With PBEsol, we obtain for Ta3WAl12 (space group Immm) ((001) biaxial strain, ε_∥ = +3%, ε_⊥ = 0) a computed band gap of 0.0 eV. With PBEsol, we obtain for CaLa2IrO6 (space group R-3) a computed band gap of 0.0 eV. With WC, we obtain for FePd4Au (space group Pmmm) (parallel magnetic moments) a computed band gap of 0.0 eV. Calculations on Mg6S3SeTe2 (space group Cm) with PBE0 yield a computed band gap of 3.3 eV.